HSE06 + SOC run on PtS-type platinum monoxide, conduction electrons finished: Seebeck coefficient α for a doping density of 1e+18/cm³ at 600 K = -724 μV/K, Seebeck coefficient α for a doping density of 1e+19/cm³ at 600 K = -526 μV/K, Seebeck coefficient α for a doping density of 1e+20/cm³ at 600 K = -329 μV/K, Seebeck coefficient α for a doping density of 1e+21/cm³ at 600 K = -145 μV/K